Simulation summary

We ran PET-OMat-S (machine-learned potential) on ordered HfZrCSe$_{0.5}$S$_{0.5}$ [P3m1] (P3m1 ordering, 37% unlike pairs) and found that its energy per atom referenced to the P$\bar{6}$m2-ordered phase with 32% unlike pairs is 0.968 meV per atom.